* Sn8Zn8Cu16OTe7Se24 in P1: HSEsol magnetic moment 0.00 μB per atom
* Cd2InO5B in Pbam: r²SCAN magnetic moment 0.00 μB per atom
* Pd2YLaAs2O2 in P4mm: r²SCAN magnetic moment 0.00 μB per atom
* UTh2Gd2O10 in Immm: r²SCAN magnetic moment 0.00 μB per atom
* In2Ta3C2 in P63/mmc: r²SCAN magnetic moment 0.00 μB per atom
* Ni12In6TaTe12 in P-1: r2SCAN+rVV10 magnetic moment 0.00 μB per atom
* Ti33N40 in P4/m: OFR2 magnetic moment 0.00 μB per atom
* stillwellite-type CaBPO5: r²SCAN magnetic moment 0.00 μB per atom
* ZrHfC in P3m1: r²SCAN magnetic moment 0.00 μB per atom
* TlPbCdIn5(OH)16F8 in P-1: HSE06+D3 magnetic moment 0.00 μB per atom
* Ti2V2Au6N3 in R-3m: r²SCAN magnetic moment 0.00 μB per atom
* ZnMg4O5 in Cmmm: r²SCAN magnetic moment 0.00 μB per atom
* ZnCN2 in R-3m: HSE magnetic moment 0.00 μB per atom
* Mo2Nb3OsTe8 in P1: r2SCAN+rVV10 magnetic moment 0.00 μB per atom
* CuPdSc2 in Fm-3m: r2SCAN+rVV10 magnetic moment 0.00 μB per atom
* AlTa7 in Im-3m: r²SCAN magnetic moment 0.00 μB per atom
* PbCu16Si7O24 in Pm: B3LYP magnetic moment 0.00 μB per atom
* ScOF in R-3m: r2SCAN+rVV10 magnetic moment 0.00 μB per atom
* SrBON in P-1: HSE magnetic moment 0.00 μB per atom
* Cd3BeO4 in Pmn21: HSE magnetic moment 0.00 μB per atom
* Sn15Al32Te16Se in P-4: HSEsol magnetic moment 0.00 μB per atom
* Ra4Sr3O12 in C2/c: HSE magnetic moment 0.00 μB per atom
* CaSe in R-3m: r²SCAN magnetic moment 0.00 μB per atom
* Ga2Zn5Mg17Se24 in Pm: HSEsol magnetic moment 0.00 μB per atom